junction between β-AlIn0.25Ga0.75O3 and β-Al0.5Ga1.5O3 grown on β-Ga2O3(−201) by a dielectric-dependent hybrid with spin–orbit coupling (remark: this method failed a lab check: barrier for holes) -> hole barrier from the first layer into the second -0.0242 eV
R-3m Bi2Te3(0001) covered by C2/m NbTe2(20-1) by r2SCAN+rVV10 (remark: this method failed a lab check: work of separation) -> work of separation 0.265 J/m²
beta-berlinite (aluminum phosphate) by DFT (r2SCAN) -> formation energy -2.85 eV per atom [measured: AlPO4 (phase not stated): formation enthalpy = -1733 kJ/mol (298 K)]
W(110) on Li3PO4(110) (lithiophosphate structure) by r2SCAN+rVV10 (remark: this method failed a lab check: a work of adhesion's change between two substrates) -> work of separation 0.590 J/m², work of adhesion (at most twice the metal's surface energy) 0.588 J/m², contact angle 148 degrees
In(101)–SnSe monolayer interface by r2SCAN+rVV10 -> unrelaxed work of separation 0.538 J/m², spacing 3.12 Å, work function of the contact 3.95 eV, change of vacuum level on adding the sheet 0.0281 eV
P4_2/mnm SnO2(110) covered by Cmce P(010), lattice match 3 by r2SCAN+rVV10 -> work of separation 0.474 J/m², shortest distance across 1.56 Å, interface dipole -0.943 eV
vertical SnSe2/GaSe heterostructure of monolayers by r2SCAN+rVV10 -> binding energy 12.3 meV/Å², spacing 3.60 Å, interface dipole 0.0459 eV
F-43m BeTe(111)B covered by P6_3mc CdBr2(0001) by r2SCAN+rVV10 -> work of separation 0.184 J/m², shortest distance across 4.04 Å, interface dipole -0.0235 eV
vertical MoO3/CdI2 heterostructure of monolayers by r2SCAN+rVV10 with HSE06 band edges (remark: unreliable, as it has next to no gap; this method failed a lab check: barrier for holes) -> hole barrier from the lower sheet into the upper 2.55 eV
Cu(111)/YF3(010) interface by r2SCAN+rVV10 with HSE06 band edges -> electron barrier 3.97 eV
Pnma PdGe(111) covered by Pm-3m YB6(110) by r2SCAN+rVV10 -> work of separation 2.51 J/m², shortest distance across 2.05 Å, contact potential 0.773 eV
AlGaAs2(001)/Ru interface by r2SCAN with HSE06 band edges (remark: this method failed a lab check: a barrier's change between two contacts on one III–V crystal; this method failed a lab check: a barrier's change between two nitrides or other such compounds on Si or Ge) -> electron barrier 1.01 eV, hole barrier 0.732 eV
P4/mbm Mo3B2(100) covered by Fm-3m Pt(100) by r2SCAN+rVV10 -> work of separation 5.43 J/m², shortest distance across 2.15 Å, contact potential 1.27 eV
P6_3/mmc Er(0001)/Fm-3m SrS(100) by r2SCAN+rVV10 with HSE06 band edges (remark: this method failed a lab check: a barrier's change between two metals on one substrate; 4f levels left out) -> electron barrier 0.364 eV, hole barrier 3.05 eV
I41md NbAs(101) on C2/m CuNbO3(110) by r2SCAN+rVV10 (remark: this method failed a lab check: work of separation) -> work of separation 1.84 J/m²
Pmc2_1 ScAlN2(010) [wurtzite (10-10)] covered by F-43m BN(100) by r2SCAN+rVV10 -> work of separation 3.36 J/m², shortest distance across 1.46 Å, interface dipole 2.86 eV